r2SCAN ΔSCF gives a metal with a share of the trapped electrons at an O vacancy (charge 0) in amorphous Ga-Zn oxide (Ga:Zn = 1:2) (remark: not checked against measurements; a learned potential made the glass; some sites include a lasting rearrangement of the glass) a mean shift in Zn 2p core-electron binding energy (ΔCEBE) across 24 sites where the atom is zinc, measured from that element's average in the defect-free film of 0.02 eV, a lowest shift in Zn 2p core-electron binding energy (ΔCEBE) among 24 zinc sites, measured from the zinc mean in the defect-free film of -0.46 eV, a Zn 2p core-level binding energy shift relative to the Zn average in the defect-free film (maximum over 24 sites where the atom is Zn) of 0.54 eV, a dispersion (1 s.d.) of zinc 2p core-level shifts among the 24 such sites occupied by zinc of 0.26 eV, an avg. ΔBE(Zn 2p) (4 sites bonded to 2 O, vs. mean Zn BE of the defect-free film) of 0.21 eV and an avg. ΔBE(Zn 2p) (19 sites bonded to 3 O, vs. mean Zn BE of the defect-free film) of -0.03 eV.

HSE06 ΔSCF on r2SCAN geometries predicts that a Zn atom (neighbours O at 1.83, 1.89 and 1.94 Å; nearest metal Zn at 2.65 Å; 2.32 Å from the defect) at an O vacancy (charge +2; the missing O was bonded to 2 In and 2 Zn; nearest metals Zn at 2.3 Å, Zn at 2.4 Å, In at 2.4 Å, In at 2.7 Å and Zn at 2.9 Å) in a-InZnO (In:Zn = 1:5) (remark: not checked against measurements; a learned potential made the glass; without the cell's charged background, about 0.2 eV higher per unit of positive charge) has a Zn 2p core-level shift (CLS) from the mean Zn binding energy in the pristine film of 0.56 eV.